DFT results

When the reaction O-[C3H9Si]* + GaCl3 → O-GaCl2* + [C3H9Si]Cl at a full inhibitor layer of (dimethylamino)trimethylsilane (bound by SiMe3(NMe2) + H* → SiC3H9* + C2H7N; 2.8 per nm²) on amorphous SiO2 with 4.1 OH per nm² (1.45 nm² cell, gas at 10 Pa) is calculated with transition-state theory on ωB97M-V//r2SCAN+rVV10 (remark: not checked against measurements; one patch of a glass that a learned potential made; the slab has a lower form; with estimated vibrations), the log10 of net reaction events per site per second at 150 °C, disregarding competing reactions is -9.7, the log10 of net reaction events per site per second at 250 °C, disregarding competing reactions is -8.0 and the log10 of net reaction events per site per second at 350 °C, disregarding competing reactions is -6.9.
We ran transition-state theory on r2SCAN+rVV10 on the reaction Ru(tmm)(CO)3 → Ru(tmm)(CO)2* + CO* (Ru(tmm)(CO)3 = tricarbonyl(trimethylenemethane)ruthenium) at a full inhibitor layer of octylphosphonic acid (bound by OctPO3H2 → PC8H18O3* + ½ H2; 5.0 per nm²) on bare TiN(100) (1.78 nm² cell, gas at 10 Pa) (remark: not checked against measurements; from a constrained structure, not a true saddle; the final products' energy is unknown; with estimated vibrations) and found that its log10 of net reaction events per site per second at 150 °C, disregarding competing reactions is -57.6, its log10 of net reaction events per site per second at 250 °C, disregarding competing reactions is -47.1 and its log10 of net reaction events per site per second at 350 °C, disregarding competing reactions is -39.9.
When the reaction MoCl5 → MoCl4* + Cl* on H-covered Co(0001) (1 ML, fcc sites) (supercell area 0.84 nm², p_gas = 10 Pa) is calculated with transition-state theory on r2SCAN+rVV10 (remark: this method missed its lab check on sticking probabilities; a product has no bond to the surface, and might desorb; a structure isn't fully relaxed; another reaction may be faster; the adsorbed molecule has a nearly broken bond; the product can fall back, so it assumes a further step that takes 1 s; the saddle may be that of another motion), the log10 of net reaction events per site per second at 150 °C, disregarding competing reactions is -9.5, the log10 of net reaction events per site per second at 250 °C, disregarding competing reactions is -10.0, the log10 of net reaction events per site per second at 350 °C, disregarding competing reactions is -10.2 and the log10 of net reaction events per site per second at 450 °C, disregarding competing reactions is -10.4.
We ran transition-state theory on HSE06-D3(BJ)//r2SCAN+rVV10 on the reaction Mo(CO)2(NO)* + H2 → Mo(CO)(NO)(H2)* + CO on β-Si3N4(0001) with 6.0 OH and 6.0 NH per nm², carrying the product of O-H* + Mo(MeCp)(CO)2(NO) → O-Mo(CO)2(NO)* + MeCpH (supercell area 1.50 nm², p_gas = 10 Pa) (remark: not checked against measurements; a higher saddle may lie on the way; the precursor's own reaction is doubtful; the saddle may be that of another motion; the slab has a lower form) and found that its log10 of net reaction events per site per second at 150 °C, disregarding competing reactions is -8.3, its log10 of net reaction events per site per second at 250 °C, disregarding competing reactions is -5.9, its log10 of net reaction events per site per second at 350 °C, disregarding competing reactions is -4.3 and its log10 of net reaction events per site per second at 450 °C, disregarding competing reactions is -3.2.
When the reaction RuO4 → RuO3* + O* at a full inhibitor layer of butyltrihydroxysilane (bound by Si(nBu)(OH)3 → SiC4H11O3* + ½ H2; 5.1 per nm²) on Ru(0001) (clean surface) (supercell area 1.57 nm², p_gas = 10 Pa) is calculated with transition-state theory on r2SCAN+rVV10 (remark: not checked against measurements; from a constrained structure, not a true saddle; other bonds change too; the adsorbed precursor is ionized, so this holds only at about one per cell; with estimated vibrations), the log10 of net reaction events per site per second at 150 °C, disregarding competing reactions is 4.3, the log10 of net reaction events per site per second at 250 °C, disregarding competing reactions is 4.3 and the log10 of net reaction events per site per second at 350 °C, disregarding competing reactions is 4.2.
We ran transition-state theory on optB88-vdW//r2SCAN+rVV10 on the reaction Mo(PhEt)2 → C16H19Mo* + H* (by C-H scission; Mo(PhEt)2 = bis(ethylbenzene)molybdenum) at a full inhibitor layer of butanethiol (bound by BuSH → C4H9S* + ½ H2; 6.1 per nm²) on W(110) (clean surface) (supercell area 1.48 nm², p_gas = 10 Pa) (remark: not checked against measurements; a structure isn't fully relaxed; from a constrained structure, not a true saddle; the final products' energy is unknown; the inhibitors move aside, over an unknown barrier; with estimated vibrations) and found that its log10 of net reaction events per site per second at 150 °C, disregarding competing reactions is -70.3, its log10 of net reaction events per site per second at 250 °C, disregarding competing reactions is -57.4 and its log10 of net reaction events per site per second at 350 °C, disregarding competing reactions is -48.7.
When the reaction [C4H9S]* + Si(NCO)4 → NCO* + [C4H9S]Si(NCO)3 at a full inhibitor layer of butanethiol (bound by BuSH → C4H9S* + ½ H2; 5.9 per nm²), less one molecule per cell, on Mo(110) (clean surface) (supercell area 1.54 nm², p_gas = 10 Pa) is calculated with transition-state theory on rev-vdW-DF2//r2SCAN+rVV10 (remark: not checked against measurements; from a constrained structure, not a true saddle; the separated products may be too high; the top may be a constrained point on the way into the layer; with estimated vibrations), the log10 of net reaction events per site per second at 150 °C, disregarding competing reactions is -18.4, the log10 of net reaction events per site per second at 250 °C, disregarding competing reactions is -16.1 and the log10 of net reaction events per site per second at 350 °C, disregarding competing reactions is -14.5.
When the reaction O-[C6H12BO2]* + HfCl4 → O-HfCl3* + [C6H12BO2]Cl at a full inhibitor layer of pinacolborane (bound by HBpin + H* → BC6H12O2* + H2; 3.3 per nm²) on OH-terminated amorphous HfO2 (6.7 OH nm⁻²) (supercell area 1.19 nm², p_gas = 10 Pa) is calculated with transition-state theory on rev-vdW-DF2//r2SCAN+rVV10 (remark: not checked against measurements; a surface atom is drawn up, over an unknown barrier; an unconfirmed saddle; includes a rearrangement of the surface; one patch of a glass that a learned potential made; other bonds change too; the top may be a constrained point on the way into the layer; with estimated vibrations), the log10 of net reaction events per site per second at 150 °C, disregarding competing reactions is -15.7, the log10 of net reaction events per site per second at 250 °C, disregarding competing reactions is -13.0 and the log10 of net reaction events per site per second at 350 °C, disregarding competing reactions is -11.1.
We ran transition-state theory on optB88-vdW//r2SCAN+rVV10 on the reaction Ir(MeCp)(chd) → Ir(chd)* + MeCp* (Ir(MeCp)(chd) = (1,3-cyclohexadiene)(methylcyclopentadienyl)iridium) on bare Cu(111) (0.88 nm² cell, gas at 10 Pa) (remark: r2SCAN+rVV10 missed its lab check on sticking probabilities; the product can fall back, so it assumes a further step that takes 1 s) and found that its log10 of net reaction events per site per second at 150 °C, disregarding competing reactions is -1.3, its log10 of net reaction events per site per second at 250 °C, disregarding competing reactions is -2.4, its log10 of net reaction events per site per second at 350 °C, disregarding competing reactions is -4.1 and its log10 of net reaction events per site per second at 450 °C, disregarding competing reactions is -5.3.
When the reaction MoO2Cl2 → MoO2Cl* + Cl* (opening one of the surface's Si-Ge bonds) on H/Si0.5Ge0.5(100)-(2×1) (two H per dimer, one on each atom) (supercell area 1.22 nm², p_gas = 10 Pa) is calculated with transition-state theory on rev-vdW-DF2//r2SCAN+rVV10 (remark: this method missed its lab check on sticking probabilities; one random arrangement of the alloy; the product can fall back, so it assumes a further step that takes 1 s; with estimated vibrations), the log10 of net reaction events per site per second at 150 °C, disregarding competing reactions is -13.5, the log10 of net reaction events per site per second at 250 °C, disregarding competing reactions is -13.0, the log10 of net reaction events per site per second at 350 °C, disregarding competing reactions is -13.1 and the log10 of net reaction events per site per second at 450 °C, disregarding competing reactions is -13.1.
We ran transition-state theory on rev-vdW-DF2//r2SCAN+rVV10 on the reaction [C2H3O2]* + Ru(tmm)(CO)3 → [C2H3O2]Ru(tmm)(CO)2* + CO (Ru(tmm)(CO)3 = tricarbonyl(trimethylenemethane)ruthenium) at a full inhibitor layer of acetic acid (bound by AcOH + OH* → C2H3O2* + H2O; 4.1 per nm²) on Mo native oxide, modeled as a-MoO3 with 4.1 OH/nm² (supercell area 1.46 nm², p_gas = 10 Pa) (remark: not checked against measurements; a structure isn't fully relaxed; from a constrained structure, not a true saddle; one patch of a glass that a learned potential made; the reference layer relaxed to a lower form; with estimated vibrations) and found that its log10 of net reaction events per site per second at 150 °C, disregarding competing reactions is -16.6, its log10 of net reaction events per site per second at 250 °C, disregarding competing reactions is -13.4 and its log10 of net reaction events per site per second at 350 °C, disregarding competing reactions is -11.1.
When the reaction O-H* + Ru(tmm)(CO)3 → O-Ru(CO)3(tmm·H)* (Ru(tmm)(CO)3 = tricarbonyl(trimethylenemethane)ruthenium) at a full inhibitor layer of aniline (bound by aniline + OH* → C6H6N* + H2O; 3.6 per nm²) on (0001) surface of wurtzite CoO bearing 5.7 bridging OH groups per square nanometre, representing cobalt native oxide (supercell area 1.40 nm², p_gas = 10 Pa) is calculated with transition-state theory on HSE06-D3(BJ)//r2SCAN+rVV10 (remark: not checked against measurements; an upper limit; from a constrained structure, not a true saddle; the final products' energy is unknown; the true top may be higher; with estimated vibrations), the log10 of net reaction events per site per second at 150 °C, disregarding competing reactions is -31.3, the log10 of net reaction events per site per second at 250 °C, disregarding competing reactions is -25.4 and the log10 of net reaction events per site per second at 350 °C, disregarding competing reactions is -21.5.